Computed values

Task: estimate the r²SCAN+rVV10 result for AlGaFe in I4mm.
Answer: formation energy -0.12 eV atom⁻¹

Q: What does DFT (LDA) give for Sc4In3N7 in I4/mmm (at 6 GPa)?
A: The hole effective mass mh* harmonically averaged over directions is 0.485 mₑ.

Task: estimate the RPA@r²SCAN result for LaSb in P4/mmm.
Answer: energy relative to the Pm-3m phase -90.14 meV per atom

Q: What does DFT (r2SCAN) give for Sn2FeTi5O in Cm?
A: The formation energy is -0.83 eV atom⁻¹.

Q: What does r²SCAN+rVV10 give for MnLiKCl6 in P312 (remark: doubtful)?
A: The hole effective mass mh* harmonically averaged over directions is 4.128 mₑ.

Task: estimate the HLE17 result for HgCd5S3Te3 in Cm (biaxially strained by -1.6% in the (001) plane).
Answer: electron band mass 0.14 mₑ

Task: estimate the DFT (r2SCAN) result for Ni9FeMn2 in P-3m1.
Answer: a-axis lattice constant 5.002 Å, unit-cell parameter c 6.124 Å, density 8.682 g/cm³ and mean nearest-neighbour distance 2.488 Å

Q: What does vdW-DF-C09 give for PdRbCsSi2 in P3m1?
A: The formation energy is 0.01 eV atom⁻¹.

Q: What does r²SCAN+SOC give for Ru8Pt in I4/mmm?
A: The mean density of states in a window of roughly ±0.2 eV centred on EF is 1.020 states/eV per atom.

Task: estimate the hybrid DFT (HSE06) result for ZnCdGeSe4 in I-4 (biaxially strained by -1.5% in the (001) plane).
Answer: calculated minimum direct band gap 1.901 eV, strain energy 2.922 meV per atom and ⟨σ∥⟩ (tension positive) -1.208 GPa

Q: What does PBEsol+D3(BJ) give for GaAlSe2 in P-6m2?
A: The electron band mass is 0.57 mₑ.

Task: estimate the PBEsol+DMFT result for In3PtNi in P2/m.
Answer: largest lasting magnetic moment of any d shell in the paramagnetic regime 0.040 Bohr magnetons, largest instantaneous d-shell magnetic moment 0.956 Bohr magnetons and quasiparticle mass enhancement factor m*/mb 1.129